Calculated properties

When Cu4Zn5 (space group I4/mmm, No. 139) is calculated with SevenNet-l3i5 (machine-learned potential) (remark: doubtful: it relaxed to a cell whose proportions differ from the given one's by over 8%), the frequency of the lowest Γ-point optical mode (negative values denote imaginary frequencies) is 99.47 cm^-1.
When V3W (space group P4/mmm, No. 123) is calculated with DFT (LDA), the DOS near EF (about ±0.4 eV) is 1.339 states/eV per atom.
When a Mg4GaSn(101) slab (space group P4/mmm, No. 123) (15.2 Å film) is calculated with HISS, the calculated bandgap is 0.00 eV.
When the (001) surface of PdSbF6 (space group Fm-3m) (8.3 Å film) is calculated with r2SCAN+SOC, the DOS near EF (about ±0.2 eV) is 0.792 states/eV per atom.
We ran DFT-r2SCAN on BaAuZn2Si (space group I4mm, No. 107) and found that its enthalpy of formation is -0.45 eV/atom.
When Co4Ni5Pt (space group Amm2) is calculated with EAM (force field), the vt (polycrystal) is 2.542 km/s and the elastic Debye temperature θD is 379.3 K.
When an Au-on-Ag substitution in Cs3K2AgSb2 (space group R-3m, No. 166) (1 in 4) is calculated with B3LYP, the calculated largest gap near EF is 1.767 eV and the calculated electronic gap between occupied and empty levels is 1.767 eV.
We ran r2SCAN+rVV10 on Sb substituting for Bi (site 2 of 2) in Ba8Bi5Te (space group I-4) (1 in 10) and found that its DOS near EF (about ±0.4 eV) is 0.704 states/eV per atom.
When AcLaTl2Te3Se (space group Pm) is calculated with DFT-HSE06, the bulk modulus B0 is 26 GPa.
When a Ni3AgAl4(110) slab (space group P4/mmm, No. 123) (4.1 Å film) is calculated with r2SCAN+rVV10, the calculated bandgap is 0.00 eV.
We ran DFT-r2SCAN on Au3Ag2In (space group P-6m2, No. 187) and found that its cell length a is 2.997 Å and its c-axis lattice parameter is 14.15 Å.
When TiNb2Mo (space group F-43m, No. 216) is calculated with DFT-PBEsol (remark: without LO-TO splitting), the top zone-centre optical mode is 241 cm^-1.
When a La6CSb2(111) slab (space group Fm-3m, No. 225) (5.8 Å film) is calculated with DFT-r2SCAN, the average distance from each atom to its closest neighbor is 2.745 Å, the slab thickness between the outermost nuclei is 2.988 Å and the minimum interatomic distance is 2.524 Å.
We ran DFT-PBEsol on Ta4TiV3Fe4 (space group P2/m) and found that its enthalpy of formation is -0.24 eV/atom.
We ran PBEsol+SOC on the (010) surface of TiVO4 (space group P21/m) (5.5 Å film) and found that its magnetization M is 0.17 μB per atom.
When InAl7P2As6 (space group Pm, No. 6) is calculated with DFT-r2SCAN, the calculated largest gap near EF is 1.755 eV and the calculated electronic gap between occupied and empty levels is 1.755 eV.
When a Sc-on-Ba substitution (10-fold site) in Ba2CdS3 (space group Pnma, No. 62) (1 in 16) is calculated with DFT-r2SCAN, the ΔE_sub is 2.60 eV.
When LaNiSb2 (space group P4/nmm, No. 129) is calculated with DFT-PBEsol, the DOS near EF (about ±0.4 eV) is 0.642 states/eV per atom.
When the (101) surface of RhCu4Zn5 (space group P4/mmm) (5.8 Å film) is calculated with DFT-PBEsol, the DOS near EF (about ±0.2 eV) is 0.413 states/eV per atom.
We ran HSE03 on Cu substituting for Pt in fluorite-type PtSn2 (space group Fm-3m) (1 in 8) and found that its DOS near EF (about ±0.4 eV) is 0.297 states/eV per atom.
When a neutral Al vacancy (2-fold site) in CoAl3 (space group P42/mnm) (32-atom cell, Al-rich) is calculated with DFT-r2SCAN, the E_form is 1.23 eV.
We ran BLYP on an YAsO(100) slab (space group Imm2, No. 44) (3.9 Å film) and found that its electron affinity is 3.33 eV.
We ran HISS on ScZr7 (space group Immm, No. 71) and found that its DOS near EF (about ±0.2 eV) is 0.383 states/eV per atom.
When the (110) surface of Ti8Ta (space group I4/mmm) (6.1 Å film) is calculated with optPBE-vdW, the DOS near EF (about ±0.2 eV) is 2.096 states/eV per atom.
When a Zr5NiZn4(101) slab (space group P4/mmm, No. 123) (9.6 Å film) is calculated with BEEF-vdW (remark: doubtful: it includes the strain energy of another functional's geometry), the surface energy γ is 1.81 J m⁻².
When WO3 (space group P4/nmm) is calculated with PET-OMat-S (machine-learned potential) (remark: doubtful: this method may have relaxed the cell to another structure than the given one), the elastic constant C11 is 29.03 GPa, the elastic constant C12 is -105.5 GPa, the elastic constant C13 is 281.5 GPa, the elastic constant C33 is 394.2 GPa and the elastic constant C44 is 85.01 GPa.
We ran DFT-HSE06 on a SrSbS2I(110) slab (space group P2_1/m, No. 11) (16.8 Å film) (remark: doubtful: the cells may differ in a second way, such as a distortion that only some of them made, so their differences needn't come from the stated change) and found that its calculated lowest direct bandgap is 2.788 eV.
When MgZrAl (space group P-62m, No. 189) is calculated with DFT-r2SCAN, the DOS near EF (about ±0.2 eV) is 0.489 states/eV per atom.
When a film with its surfaces parallel to the (100) planes of Rh4NiZn (about 13 Å thick (on the ordered crystal's own axes), with Co for the outermost Ni) is calculated with DFT-r2SCAN (remark: doubtful), the E_vac − EF is 5.05 eV.
We ran r2SCAN+D3(BJ)-ATM on a neutral In vacancy (site 1 of 5) in In7GaSb8 (space group Pmm2) (32-atom cell, from the pure elements) (remark: doubtful) and found that its E_form is 2.68 eV.
We ran SevenNet-l3i5 (machine-learned potential) on neutral C on the Ni site in ScCo2NiC (space group P4/mmm, No. 123) (30-atom cell, from the pure elements) and found that its E_form is 1.90 eV.
When a S-on-N substitution in CsCdN3O6 (space group R3, No. 146) (16.7% S) is calculated with DFT-PBEsol, the net spin magnetic moment per cell is 1 μB and the largest atomic spin magnetic moment is 0.158 μB.